DFT results

formula & symmetry & system & theory & result \\
\hline
(10-10)-oriented TiVInC surface & P63mc & film 13.2 angstroms in thickness & PBEsol & magnetic moment 0.1 μB per atom \\
L12 VIr3 & - & - & PBEsol+DMFT & largest lasting moment of a d shell in the paramagnet 0.141 μB; largest instantaneous moment of a d shell 1.817 μB; mass enhancement of the quasiparticles 1.092 \\